Within r²SCAN+rVV10, trigonal NbScTe4 in No. 164 is found to have a formation energy of -0.78 eV per atom.
anti-Th3P4-type As3Pr4 was studied in r2SCAN meta-GGA, where its formation energy equals -1.48 eV per atom.
LiRhPtGe in F-43m was studied in r2SCAN meta-GGA, where its formation energy equals -0.64 eV per atom.
Within r2SCAN meta-GGA, orthorhombic InLi2O4Y in No. 44 is found to have a formation energy of -2.52 eV per atom.
Within r2SCAN meta-GGA, tetragonal MgPdSn in No. 129 is found to have a formation energy of -0.48 eV per atom.
Within r²SCAN+rVV10, trigonal GeI2SnTe in No. 156 is found to have a formation energy of -0.29 eV per atom.
Within DFT-LDA, orthorhombic Nb2O7Sr2 in No. 36 is found to have a formation energy of -3.28 eV per atom.
rhombohedral B2Ba3S6 in No. 167 was studied in r²SCAN+rVV10, where its formation energy equals -1.66 eV per atom.
cubic Ru2TeZn in No. 225 was studied in r2SCAN meta-GGA, where its formation energy equals 0.07 eV per atom.
Within DFT (PBE), tetragonal CaGa2H2Yb2 in No. 139 is found to have a formation energy of -0.52 eV per atom.
cubic Cd3Rh4Sn in No. 229 was studied in r2SCAN meta-GGA, where its formation energy equals -0.29 eV per atom.
hexagonal MoTe8W3 in No. 187 was studied in r²SCAN+D4, where its formation energy equals -0.14 eV per atom.
Within r2SCAN meta-GGA, hexagonal NbSe4TaTl2 in No. 187 is found to have a formation energy of -0.81 eV per atom.
Zn3Se2Br2 in Pmc21 was studied in HSE06+D3, where its formation energy equals -0.89 eV per atom.
Within r²SCAN+rVV10, monoclinic H3ORb3 in No. 6 is found to have a formation energy of -0.76 eV per atom.
Within r2SCAN meta-GGA, trigonal BeC2V2 in No. 164 is found to have a formation energy of -0.47 eV per atom.
Within r²SCAN+rVV10, tetragonal BiLaO2Te in No. 141 is found to have a formation energy of -2.18 eV per atom.
Within r2SCAN meta-GGA, PbLuCuSe2S in Pnma is found to have a formation energy of -1.18 eV per atom.
Within r²SCAN+D4, monoclinic AuSbTe in No. 15 is found to have a formation energy of -0.13 eV per atom.
LiNi2MnO4 in I4/mmm was studied in r²SCAN+U, where its formation energy equals -1.67 eV per atom.
tetragonal As2HfTi3 in No. 107 was studied in r2SCAN meta-GGA, where its formation energy equals -0.95 eV per atom.
Within r2SCAN meta-GGA, cubic AgAlAu2 in No. 225 is found to have a formation energy of -0.19 eV per atom.
Within r²SCAN+rVV10, ZrI in P4/nmm is found to have a formation energy of -0.49 eV per atom.
Within r2SCAN meta-GGA, YNi5H in P3m1 is found to have a formation energy of -0.22 eV per atom.